DFT results

[DFT-r2SCAN] Li7NbO6 (#146): largest linear electro-optic coefficient = 1.25 pm/V, maximum n³r = 7.69 pm/V, largest n³r divided by the dielectric constant along the field = 0.61 pm/V